[optB88-vdW//rev-vdW-DF2] dissociation of adsorbed H2 into 2 adsorbed H atoms on Ru(0001) at a H precoverage of 13.8 nm⁻², periodic surface cell of 1.02 square nanometres (remark: not checked against measurements): reaction energy (each species adsorbed separately) = -0.74 eV
[optB88-vdW//rev-vdW-DF2] AlH3Cl(a) + MoOCl2(a) → MoHOCl2(a) + AlH2Cl(a) on a Mo(110) surface (remark: this method puts whole depositions too far uphill; a bond is so stretched that an adsorbate may be little more than its pieces; a pose with a barely broken bond is lower): reaction energy (each species adsorbed separately) = -0.37 eV